First-principles data

A neutral V_At center (site 2 of 3) in K4NaAt5 (R-3m) (supercell of 30 atoms) was studied in MS0, where its total spin moment ms of the cell equals 1.001 μ_B and its maximum local spin moment equals 0.017 μ_B.

CrNi4 (I4/m) was studied in mBEEF (remark: doubtful: it includes the strain energy of another functional's geometry), where its formation energy per atom equals 0.11 eV atom⁻¹.

Within DD-RSH-CAM, an I_Br center (site 2 of 2) in Ca4PAsBr2 (P2/m) (1/8 substitution) is found to have a computed largest spacing between adjacent energy levels near the Fermi level of 2.658 eV and a computed gap between the highest occupied and lowest unoccupied levels of 2.658 eV.

A Pb_P center in FePSe (P21/c) (1/12 substitution) was studied in HSE, where its computed largest spacing between adjacent energy levels near the Fermi level equals 0.467 eV and its computed gap between the highest occupied and lowest unoccupied levels equals 0.000 eV.

Within r²SCAN, the (110) face of Ag4CuAl3 (P2/m) (9.8 Å thick) is found to have an average nearest-neighbor distance of 2.656 Å, a z_max − z_min of the slab's atomic positions of 8.546 Å and a shortest interatomic distance d_min of 2.613 Å.

Hf3Cu4Ge2 (P-62m) was studied in rSCAN (remark: doubtful: it includes the strain energy of another functional's geometry), where its formation energy per atom equals -0.47 eV atom⁻¹.

Within PET-MAD-S 1.6 (machine-learned potential), NbSn3S8 (P2/m) (remark: doubtful: it includes the strain energy of another functional's geometry) is found to have a formation energy per atom of -0.65 eV atom⁻¹.

Within GGA-PBEsol, the (111) face of bcc elemental sodium (4.8 Å thick) (remark: doubtful) is found to have a DOS near EF (about ±0.2 eV) of 0.545 states/eV per atom.